Simulation summary

## ordered CoNiGe$_{0.5}$Si$_{1.5}$ (Pm, monoclinic)
GGA-PBEsol results
calculated band gap: 0.00 eV

## Sn$_2$GeSb (Cm, monoclinic)
GGA-PBE results
remark: doubtful: it includes the strain energy of another functional's geometry
formation energy: 0.11 eV/atom